DFT results

| formula | symmetry | theory | result |
|---|---|---|---|
| tetragonal Rb₂ClI | P4/mmm | PET-OMat-S+D3(BJ) (machine-learned potential) | G_VRH 7.63 GPa; aggregate Young's modulus Y (VRH) 19.71 GPa; c11 36.74 GPa; c12 4.97 GPa; c13 5.88 GPa; c33 35.36 GPa |
| rhombohedral Sn₂Au₇Rb₃Cs | R3m | PET-OMat-S (machine-learned potential) | G_VRH 10.17 GPa; aggregate Young's modulus Y (VRH) 27.69 GPa; highest Γ-point phonon frequency of the simulation cell 171.3 cm^-1; mixing enthalpy with respect to R3̄m Cs₄Au₇Sn₂ and R3̄m Rb₄Au₇Sn₂ 1.116 meV per atom; Poisson's ratio (Voigt–Reuss–Hill average) 0.361; longitudinal wave speed cL in a polycrystal 2.425 km s⁻¹ |
| MgZnCl4 | C2/m | LDA | G_VRH 15.33 GPa; aggregate Young's modulus Y (VRH) 39.16 GPa |
| orthorhombic Al₂Zr₃Hf₃N₂ | Amm2 | PET-OMAD-S (machine-learned potential) | G_VRH 79.07 GPa; aggregate Young's modulus Y (VRH) 197.7 GPa |